[DFT-r2SCAN] Al2Si2O7 [C2/m]: bulk modulus = 195 GPa
[r2SCAN+rVV10] (As4S5)(S8)3 [P1]: bulk modulus = 8 GPa
[DFT-PBEsol] MgCoIr [Cmcm]: bulk modulus = 175 GPa
[DFT-r2SCAN] Cs3In2Sb3 [Cmcm]: bulk modulus = 15 GPa
[DFT-r2SCAN] Na2TlInSeS3 [R3m]: bulk modulus = 47 GPa
[DFT-r2SCAN] BaB4O7 [Pmn21]: bulk modulus = 169 GPa
[DFT-r2SCAN] KPt4CdB2 [I-42m]: bulk modulus = 103 GPa
[r2SCAN+rVV10] InSn2Te2I [Cmcm]: bulk modulus = 24 GPa